calcite-type FeBO3 (space group R-3c), element: Fe | PBEsol+U+V | mean Hubbard parameter U from linear-response calculations: 6.20 eV | linear-response inter-site V averaged over the ligands: 0.98 eV | d-projected weight at the valence-band maximum (VBM) within PBEsol+U+V: 8 %
MoCl3 (space group P6_3/mcm), element: Mo | PBEsol+U+V | mean Hubbard parameter U from linear-response calculations: 3.66 eV | linear-response inter-site V averaged over the ligands: 0.41 eV | d-projected weight at the valence-band maximum (VBM) within PBEsol+U+V: 50 %
PdNiRb2F6 (space group P4/mmm), element: Pd | PBEsol+U+V | mean Hubbard parameter U from linear-response calculations: 5.93 eV | linear-response inter-site V averaged over the ligands: 1.37 eV | d-projected weight at the valence-band maximum (VBM) within PBEsol+U+V: 33 %
Mn2GeO4 (space group I-42d), element: Mn | PBEsol+U+V | mean Hubbard parameter U from linear-response calculations: 6.72 eV | linear-response inter-site V averaged over the ligands: 1.15 eV | d-projected weight at the valence-band maximum (VBM) within PBEsol+U+V: 22 %
FeCuBaS3 (space group Ama2), element: Fe | PBEsol+U+V | mean Hubbard parameter U from linear-response calculations: 6.15 eV | linear-response inter-site V averaged over the ligands: 0.63 eV | d-projected weight at the valence-band maximum (VBM) within PBEsol+U+V: 39 %
CrFeO3 (space group R-3), element: Fe | PBEsol+U+V | mean Hubbard parameter U from linear-response calculations: 6.00 eV | linear-response inter-site V averaged over the ligands: 0.97 eV | d-projected weight at the valence-band maximum (VBM) within PBEsol+U+V: 20 %
V3O4 (space group I4_1md), element: V | PBEsol+U+V | mean Hubbard parameter U from linear-response calculations: 6.20 eV | linear-response inter-site V averaged over the ligands: 1.16 eV | d-projected weight at the valence-band maximum (VBM) within PBEsol+U+V: 85 %
CoLi3O4 (space group Cmmm), element: Co | PBEsol+U+V | mean Hubbard parameter U from linear-response calculations: 8.67 eV | linear-response inter-site V averaged over the ligands: 1.42 eV | d-projected weight at the valence-band maximum (VBM) within PBEsol+U+V: 1 %
Co4MgF10 (space group C2), element: Co | PBEsol+U+V | mean Hubbard parameter U from linear-response calculations: 6.89 eV | linear-response inter-site V averaged over the ligands: 0.95 eV | d-projected weight at the valence-band maximum (VBM) within PBEsol+U+V: 48 %
MoNaO2 (space group R-3m), element: Mo | PBEsol+U+V | mean Hubbard parameter U from linear-response calculations: 4.26 eV | linear-response inter-site V averaged over the ligands: 0.82 eV | d-projected weight at the valence-band maximum (VBM) within PBEsol+U+V: 60 %